Calculated properties

Compound & System & Functional & Remark & Isotropic ³¹P hyperfine coupling a [MHz] & Axial ³¹P hyperfine coupling b (A∥ = a + 2b) [MHz] \\
\hline
gallium phosphide & H–O defect pair (H$_{\mathrm{i}}$–O$_{\mathrm{P}}$), charge +1, spin 1/2, about Cs symmetry, nucleus: P with 4 Ga at 2.33 to 2.36 Å, 2.33 Å from the atom with the most spin, mean of 2 alike & PBEsol on HSE06 geometries & this charge is never the stable one; the isotropic part lacks core polarization; in a test radical the isotropic part was over 25% off the all-electron value & 30.9 & 14.9 \\